At the PBEsol level, AlIn₃P₂As₂ (No. 160) shows a ΔHf of -0.26 eV/atom.

According to MACE-MPA-0 (machine-learned potential), CdHg2ZnTe2S2 (Amm2) has a ΔHf of -0.33 eV/atom.